a shorted capacitor of polar (Pca21) Hf0.5Zr0.5O2 (001) between Ta-ended TaN(111) electrodes, 8 cation planes thick, ordered alloy, rock-salt TaN strained to fit the film, abrupt single-domain model, polarization counted from cubic fluorite, with 1 O removed for each outermost cation at its top interface, polarized away from the top interface by r2SCAN+rVV10 (remark: not checked against measurements) -> fraction of the bulk out-of-plane polarization retained at the center of the film 105 %
short-circuited Ru(0001)/ZrO2(111)/Ru(0001) capacitor with a polar Pca2_1 film, 6 cation planes thick, hcp Ru strained to fit the film, abrupt single-domain model, polarization counted from cubic fluorite, with 1 O added for each outermost cation at its top interface, polarized toward the top interface by r2SCAN+rVV10 (remark: not checked against measurements) -> fraction of the bulk out-of-plane polarization retained at the center of the film 118 %